When Cu2SiTe3 (#9) is calculated with HSE06 hybrid DFT, the calculated band-gap energy is 1.02 eV.

We ran r2SCANh on CaN16O24UZr22 (#25) and found that its calculated band-gap energy is 3.00 eV.

We ran HSE06 hybrid DFT on In2Ru2O7 (Fd-3m) and found that its calculated band-gap energy is 1.59 eV.

When GeSi7Ti4 (#2) is calculated with r2SCAN meta-GGA, the calculated band-gap energy is 0.00 eV.